Calculated properties

crystal & space group & theory & remark & formation energy per atom [eV/atom] \\
\hline
lead fluoride PbF$_{3}$ & Fm$\bar{3}$m, #225 & MS2 & doubtful: it includes the strain energy of another functional's geometry & -2.09 \\
hafnium titanium carbide Hf$_{2}$Ti$_{2}$C & P$\bar{3}$m1, #164 & PBEsol & - & -0.33 \\
strontium gallium oxide SrGa$_{4}$O$_{7}$ & C2/c, #15 & r2SCAN+D4 & doubtful: it includes the strain energy of another functional's geometry & -2.33 \\
tantalum tungsten niobium carbide Ta$_{2}$WNbC$_{2}$ & Pm, #6 & HSE06 & doubtful: it includes the strain energy of another functional's geometry & -0.58 \\